Computed values

subsurface interstitial F under the Si-terminated tetragonal WSi2(112) surface, 1.2 F atoms/nm², most stable site up to 2.15 Å deep by rev-vdW-DF2 (remark: this method missed its lab check on pure metals) => absorption energy (F taken from gaseous HF minus ½ H2, negative if exothermic) 2.24 eV, energy relative to F on the surface 4.06 eV